Formula, Space group, Method, Result, lab value
orthorhombic Bi1 Ca1 O5 V1, Pbca, r²SCAN, theoretical density 5.32 g/cc; E_compound − E_competing phases -39 meV per atom; cohesive energy 5.43 eV per atom, -
rhombohedral Dy1 Ga3, R-3m, r²SCAN, theoretical density 8.17 g/cc; E_compound − E_competing phases 10 meV per atom; DOS at the Fermi level 0.27 per eV per atom, -
tetragonal Mn1 Mo1 V4, P4/mmm, r²SCAN+rVV10, theoretical density 7.42 g/cc; E_compound − E_competing phases 25 meV per atom; cohesive energy 4.97 eV per atom; DOS at the Fermi level 0.87 per eV per atom, -
YB4, P4/mbm, r²SCAN+rVV10, theoretical density 4.35 g/cc; cohesive energy 6.58 eV per atom; DOS at the Fermi level 0.099 per eV per atom, "density = 4.36 g/cm³ (tetragonal, theoretical (X-ray) density)"
SrGeSe2, P21/c, r²SCAN, theoretical density 4.63 g/cc; E_compound − E_competing phases 44 meV per atom; cohesive energy 3.96 eV per atom, -
SnV4O12, C2, r²SCAN, theoretical density 3.41 g/cc; E_compound − E_competing phases 38 meV per atom; cohesive energy 5.63 eV per atom, -
cubic ordered Hg0.75Cd0.25Te, P-43m, r²SCAN+rVV10, theoretical density 7.32 g/cc; E_compound − E_competing phases 4 meV per atom; cohesive energy 1.94 eV per atom; DOS at the Fermi level 0.00 per eV per atom, -
Zr3ON, C2/m, r²SCAN, theoretical density 6.98 g/cc; cohesive energy 6.81 eV per atom; DOS at the Fermi level 0.428 per eV per atom, -